AuCuSn2 (P-3m1), (11-20)-oriented surface, 6.5 Å thick by DFT (PBE) → surface formation energy 0.71 J/m^2
dinickel germanide (Pnma), (001)-oriented surface, 3.6 Å thick by PET-OMat-S (machine-learned potential) → surface formation energy 1.52 J/m^2
CCrNb (P4/nmm), (100)-oriented surface, 6.2 Å thick by DFT (PBEsol) → surface formation energy 3.50 J/m^2
tetragonal diplatinum silicide, (100)-oriented surface, 3.9 Å thick by DFT (PBEsol) → surface formation energy 1.80 J/m^2
barium monosilicide (Cmcm), (001)-oriented surface, 4.1 Å thick by DFT-LDA → surface formation energy 0.77 J/m^2
IrO5W (Amm2), (110)-oriented surface, 4.1 Å thick by SevenNet-l3i5 (machine-learned potential) → surface formation energy 0.86 J/m^2
CHfTi (R3m), (11-20)-oriented surface, 7.9 Å thick by vdW-DF-C09 → surface formation energy 3.29 J/m^2
Al2Cu (P2/m), (001)-oriented surface, 13.1 Å thick by DFT (PBEsol) → surface formation energy 1.08 J/m^2